Calculated properties

| Crystal | Case | Theory | Remark | Result |
|---|---|---|---|---|
| wet-chemical Si-Si bond oxidation by aqueous peracetic acid in a SiH2(OH)-Si(OH)3 cluster representing silicon | 3 more waters included explicitly, 1 mol dm⁻³ etchant, oxidation proceeds stepwise | ωB97M-V/SMD//B3LYP-D4 | this method missed its lab check | electronic energy change on forming the reactant complex from the isolated reactants -55.3 kJ/mol; electronic energy of the first transition state (Si-O bond formation) relative to the separated reactants 0.4 kJ/mol; electronic energy of the intermediate relative to the separated reactants (with the bond whole) -15.7 kJ/mol; electronic energy of the second transition state relative to the separated reactants (Si-O forms, Si-Si breaks and O-O breaks) -11.2 kJ/mol; electronic energy of the post-reactive complex measured from the reactants at infinite separation -653.4 kJ/mol |
| splitting of Si(OH)2F-OSi(OH)3 (model cluster for SiO2) at its Si–O bond by aqueous HF with two etchant molecules taking part | 3 additional explicit water molecules, 1 M preassociated etchant, associative pathway | ωB97M-V/SMD//B3LYP-D4 | this method missed its lab check | electronic energy change on forming the reactant complex from the isolated reactants -57.7 kJ/mol; electronic energy ΔE of transition state 1 (hydrogen transfer and Si–F bond formation) referenced to the free reactants -32.9 kJ/mol; electronic energy of adduct IM1 with respect to the separated reactants -57.1 kJ/mol; electronic energy of TS2 (H transfer) relative to the separated reactants -39.4 kJ/mol; relative electronic energy of the second intermediate (adduct, separated reactants set to zero) -42.5 kJ/mol; electronic energy of the third transition state (Si–O bond breaking) with respect to the separated reactants -39.8 kJ/mol |
| oxidation of the Si–H bond in SiF3-H by H2O2 in aqueous solution | 3 more waters included explicitly, 1 mol dm⁻³ etchant, oxidation proceeds stepwise | ωB97M-V/SMD//B3LYP-D4 | this method missed its lab check | electronic energy change on forming the reactant complex from the isolated reactants -20.8 kJ/mol; electronic energy of the intermediate (IM, adduct) relative to the separated-reactant asymptote -27.5 kJ/mol; electronic energy of the second transition state relative to the separated reactants (H-O forms, Si-H breaks, O-O breaks and H transfer) 33.5 kJ/mol; electronic energy of the post-reactive complex measured from the reactants at infinite separation -502.6 kJ/mol |
| aqueous cleavage of the Si-C bond of Si(OH)3-CH=CH2 (a cluster model of a low-k film, as made or after a plasma) by HF2⁻ | associative pathway, 3 additional explicit waters, etchant concentration 1 mol/L | ωB97M-V/SMD//B3LYP-D4 | this method missed its lab check | electronic energy change on forming the reactant complex from the isolated reactants -56.9 kJ/mol; electronic energy of the first transition state (Si-F bond formation) relative to the separated reactants -10.4 kJ/mol; electronic energy of the intermediate (IM, adduct) relative to the separated-reactant asymptote -35.1 kJ/mol; E_elec(TS2, Si–C breaking and H transfer) − E_elec(separated reactants) 58.1 kJ/mol; electronic energy of the post-reactive complex measured from the reactants at infinite separation -155.1 kJ/mol |
| the aqueous cleavage of the Si-H bond of Si(OH)F2-H by HF | 3 further explicit waters, etchant at 1 mol/L, associative path | ωB97M-V/SMD//B3LYP-D4 | this method missed its lab check | electronic energy change on forming the reactant complex from the isolated reactants -24.7 kJ/mol; electronic energy ΔE of transition state 1 (hydrogen transfer and Si–F bond formation) referenced to the free reactants -19.5 kJ/mol; electronic energy of the intermediate (IM, adduct) relative to the separated-reactant asymptote -52.0 kJ/mol; electronic energy of the second transition state relative to the separated reactants (Si-H breaks and 2 H transfers) 17.7 kJ/mol; electronic energy of the post-reactive complex measured from the reactants at infinite separation -107.2 kJ/mol |
| aqueous cleavage of the Si-O bond of Si(CH3)3-OSi(OH)3 (a cluster model of a silylated oxide or low-k film) by H2O2 (keeping its O-O bond) | associative pathway, 3 additional explicit waters, etchant concentration 1 mol/L | ωB97M-V/SMD//B3LYP-D4 | this method missed its lab check | electronic energy change on forming the reactant complex from the isolated reactants -48.3 kJ/mol; electronic energy of TS1 (Si–O bond formation and 2 H transfers) relative to the separated reactants 70.9 kJ/mol; electronic energy of the intermediate (IM, adduct) relative to the separated-reactant asymptote 69.2 kJ/mol; electronic energy of TS2 (Si–O bond cleavage and 2 H transfers) relative to separated reactants 73.3 kJ/mol; electronic energy of the post-reactive complex measured from the reactants at infinite separation -27.9 kJ/mol |
| the aqueous cleavage of the Si-Si bond of SiH3-SiH3 (a cluster model of silicon) by HF with HCl | 3 further explicit waters, etchant at 1 mol/L, its parts already together, direct path with no adduct | ωB97M-V/SMD//B3LYP-D4 | this method missed its lab check | electronic energy change on forming the reactant complex from the isolated reactants -19.7 kJ/mol; electronic energy of the transition state relative to the separated reactants (Si-F forms, Si-Si breaks and 2 H transfers) 73.7 kJ/mol; electronic energy of the post-reactive complex measured from the reactants at infinite separation -117.6 kJ/mol |
| the aqueous cleavage of the Si-C bond of Si(OH)3-CH2SiH3 (a cluster model of SiC or SiCO) by HF2⁻ | 4 further explicit waters, etchant at 1 mol/L, associative path | ωB97M-V/SMD//B3LYP-D4 | this method missed its lab check | electronic energy change on forming the reactant complex from the isolated reactants -55.3 kJ/mol; electronic energy of the first transition state (Si-F bond formation) relative to the separated reactants -1.0 kJ/mol; electronic energy of the intermediate (IM, adduct) relative to the separated-reactant asymptote -24.0 kJ/mol; electronic energy of TS2 (Si–C bond cleavage and 3 H transfers) relative to separated reactants 87.7 kJ/mol; electronic energy of the post-reactive complex measured from the reactants at infinite separation -141.2 kJ/mol |
| aqueous cleavage of the Ti-N bond of Ti(OOH)(OH)2-NHTi(OH)3 (a cluster model of titanium nitride in peroxide) by HF | 3 extra explicit H2O, [etchant] = 1 M, incoming ligand coordinates to the metal first | ωB97M-V/SMD//B3LYP-D4 | this method missed its lab check; includes the metal's uptake of water; the metal may hold too few waters; forms with a further bridge, which can be much lower, were left out | electronic energy change on forming the reactant complex from the isolated reactants -63.3 kJ/mol; electronic energy ΔE of transition state 1 (hydrogen transfer and Ti–F bond formation) referenced to the free reactants -48.1 kJ/mol; electronic energy, with respect to the isolated reactants, of the intermediate with the bond unbroken and a new group other than H2O bound to the metal centre -111.7 kJ/mol; ΔE(TS2, Ti–N cleavage) relative to separated reactants -72.4 kJ/mol; electronic energy of the post-reactive complex measured from the reactants at infinite separation -136.8 kJ/mol |
| H3O⁺-assisted hydrolysis of Si(OSiH3)2(OH)–CH3 (a cluster mimicking low-k organosilica) at the Si–C bond in water | 3 extra explicit H2O, [etchant] = 1 M, dissociative mechanism | ωB97M-V/SMD//B3LYP-D4 | this method missed its lab check; probably too high, as the hydronium must stay beside the bond | electronic energy change on forming the reactant complex from the isolated reactants -37.1 kJ/mol; electronic energy of the first transition state relative to the separated reactants (Si-C breaks and 3 H transfers) 133.9 kJ/mol; electronic energy of the first intermediate relative to the separated reactants (with the bond broken and nothing in its place) 121.4 kJ/mol; electronic energy of the second transition state relative to the separated reactants (Si-C forms and H transfer) 132.1 kJ/mol; electronic energy of the second intermediate relative to the separated reactants (with the bond whole) 124.8 kJ/mol; electronic energy of the post-reactive complex measured from the reactants at infinite separation -105.3 kJ/mol |
| Si-C bond-breaking step in wet etching of low-k SiCOH (modeled by the Si(OH)3-CH3 cluster) by aqueous NH2O⁻ | associative pathway, 3 additional explicit waters, etchant concentration 1 mol/L | ωB97M-V/SMD//B3LYP-D4 | this method missed its lab check | electronic energy change on forming the reactant complex from the isolated reactants -83.9 kJ/mol; electronic energy of the first transition state (Si-O bond formation) relative to the separated reactants -40.7 kJ/mol; electronic energy of the intermediate (IM, adduct) relative to the separated-reactant asymptote -56.4 kJ/mol; E_elec(TS2, Si–C breaking and H transfer) − E_elec(separated reactants) 71.8 kJ/mol; electronic energy of the post-reactive complex measured from the reactants at infinite separation -152.1 kJ/mol |
| aqueous-phase peracetic acid oxidation of the Ge-Si bond in a Ge(OH)3-SiH3 cluster representing SiGe | 3 more waters included explicitly, 1 mol dm⁻³ etchant, oxidation proceeds stepwise | ωB97M-V/SMD//B3LYP-D4 | this method missed its lab check | electronic energy change on forming the reactant complex from the isolated reactants -43.3 kJ/mol; electronic energy of TS1 (Si–O bond formation and 2 H transfers) relative to the separated reactants 14.1 kJ/mol; electronic energy of the first intermediate relative to the separated reactants (with the bond whole) 5.5 kJ/mol; electronic energy of TS2 (H transfer) relative to the separated reactants 7.4 kJ/mol; electronic energy of the second intermediate relative to the separated reactants (with the bond whole) 3.0 kJ/mol; electronic energy of the third transition state (Ge–Si bond breaking) with respect to the separated reactants 9.9 kJ/mol |